compound & space group & system & method & mean electron mass [electron masses] \\
\hline
Cu$_{4}$I$_{3}$Cl & P$\bar{4}$3m & -1.5% biaxial strain in the (001) plane & optB88-vdW & 0.17 \\